Calculated properties

| Crystal | Symmetry | System | Functional | Remark | Result |
|---|---|---|---|---|---|
| hexagonal gadolinium oxide | P-3m1 | biaxially strained by -3.6% in the (10-10) plane | DFT (r2SCAN) | - | largest local spin magnetic moment μ_spin 6.905 μB; E_strained − E_unstrained 17.15 meV atom⁻¹; half-trace of the in-plane stress tensor (compression negative) -5.513 GPa |
| AlMg3 | Fm-3m | - | DFT (PBEsol) | - | lowest optical-branch frequency at the BZ center (negative for an imaginary mode) 166.7 cm⁻¹ |
| RbKNaAs | P63mc | on the lattice of RbKNaSb | DFT (PBEsol) | - | lowest optical-branch frequency at the BZ center (negative for an imaginary mode) 41.37 cm⁻¹ |
| MgSr5O6 | C2/m | - | rigid-ion Morse (force field) | without LO-TO splitting | highest phonon wavenumber at q = 0 (without LO–TO splitting) 505 cm⁻¹ |